{"compound": "chlorinated (0001) surface of α-Al₂O₃ bearing 5.1 terminal chlorine atoms and 5.1 bridging OH groups per square nanometer", "system": "etch step *AlCl + *O + HF(g) + HF(g) → *AlCl-F + *O-H + HF(g) (HF splitting its H-F bond over AlCl and O, with a second HF as the proton's relay), in-plane cell area of 1.37 nm²", "method": "r²SCAN+rVV10", "length of the new Al-F bond in the product [Å]": 1.76, "length of the new O-H bond in the product [Å]": 0.97}